{"formula": "SnZn2O3", "sg": "#5", "xc": "DFT-PBEsol", "average nearest-neighbor distance at the 4-coordinate Sn site [angstrom]": 2.325}
{"formula": "LiBiHfZrO6", "sg": "F-43m", "case": "at 9 GPa", "xc": "DFT (r2SCAN)", "unit-cell parameter a [angstrom]": 8.051, "mass per unit volume [g/cm^3]": 7.404, "mean nearest-neighbour distance [angstrom]": 2.173, "average nearest-neighbor distance at the 6-coordinate Zr site [angstrom]": 2.023}
{"formula": "HfFeIn", "sg": "P21/m", "xc": "DFT-PBE", "unit-cell parameter a [angstrom]": 6.918, "length of lattice vector b [angstrom]": 3.509, "unit-cell parameter c [angstrom]": 8.927, "interaxial angle β in the conventional cell [deg]": 90.20}
{"formula": "GeTi2C2Sn", "sg": "#156", "xc": "DFT (LDA)", "density of electronic states g(E) within roughly 0.2 eV on either side of the Fermi level [states/eV per atom]": 0.472}